First-principles data

Q: What does r²SCAN+U give for BaIn2TiF8 (space group #10)?
A: The 3d-projected electron count per Ti site in the occupied bands is 1.7, the occupied Ti 3d band center relative to the valence band maximum is -6.03 eV, the 2p-projected electron count per F site in the occupied bands is 5.6 and the occupied F 2p band center relative to the valence band maximum is -4.66 eV.

Q: What does r²SCAN+rVV10 give for NaGdTeS (space group #160)?
A: The spacing between the uppermost valence band and the next one of like spin is 0.00 eV.

Q: What does r2SCAN give for Zn4Ga5Al2 (space group C2/m)?
A: The density of states at the Fermi energy is 0.34 per eV per atom.

Task: estimate the r2SCAN result for Ni8Pt6Al (space group P-1).
Answer: average QTAIM charge of Ni 0.25 e, average QTAIM charge of Pt -0.69 e and average QTAIM charge of Al 2.16 e

Task: estimate the r2SCAN result for Na4GaNp3S8 (space group #166).
Answer: net magnetic moment μ 0.7 μB/atom

Q: What does r2SCAN give for MnGa (space group #141)?
A: The single-crystal elastic constant C11 is 159 GPa, the single-crystal elastic constant C12 is 126 GPa, the single-crystal elastic constant C13 is 54.0 GPa, the single-crystal elastic constant C33 is 203 GPa, the single-crystal elastic constant C44 is 77.2 GPa and the single-crystal elastic constant C66 is 121 GPa.

Q: What does r2SCAN give for Y3Pt12Ga (space group #123)?
A: The bare intraband plasma frequency ħω_p is 3.61 eV, the smallest principal value of unscreened ħω_p is 2.47 eV, the first (lowest) plasmon energy is 13.01 eV, the total solar absorptance of an opaque surface is 43 %, the T_vis of a 10 nm film is 14 % and the spectral width of the hyperbolic regime is 0.00 eV.

Q: What does r²SCAN+U give for CaMg6MnO8 (space group #123)?
A: The shortest Mn–O bond length is 2.09 angstrom, the shortest Mg–O bond length is 2.12 angstrom and the shortest Ca–O bond length is 2.18 angstrom.

Q: What does r2SCAN give for Hf4Ti2C3P3 (space group #15)?
A: The average QTAIM charge of Hf is 1.90 e, the average QTAIM charge of Ti is 1.65 e, the average QTAIM charge of C is -2.11 e and the average QTAIM charge of P is -1.52 e.

Q: What does r²SCAN+rVV10 give for AlSCl (space group #12)?
A: The b-axis electron effective mass is 0.20 m_0, the me* at 10° from the ab-plane normal is 1.9 m_0 and the effective mass of electrons at an angle of 10° to the crystallographic a axis is 10 m_0.

Q: What does r²SCAN+rVV10 give for MgTe (space group P63/m)?
A: The average QTAIM charge of Mg is 1.61 e and the average QTAIM charge of Te is -1.61 e.

Q: What does r2SCAN give for Mn3Zn5 (space group #65)?
A: The 3d-projected electron count per Mn site in the occupied bands is 5.8, the Mn 3d-band center vs. EF (occupied states) is -3.00 eV, the 3d-projected electron count per Zn site in the occupied bands is 10 and the Zn 3d-band center vs. EF (occupied states) is -7.64 eV.

Q: What does r2SCAN give for Ti2Co3Ge2 (space group R3m)?
A: The volume per atom is 13 A^3/atom.

Q: What does r2SCAN give for ordered Sr0.5Ca0.5Ir2 (space group #216)?
A: The magnetic moment at the Ir site is 0.25 μB.

Q: What does r2SCAN give for VMn2Fe (space group #216)?
A: The magnetization is 1.53 T and the spin polarization P at the Fermi energy is -45 %.

Task: estimate the r2SCAN result for SrPd2Si (space group Cmcm).
Answer: volume per atom 20 A^3/atom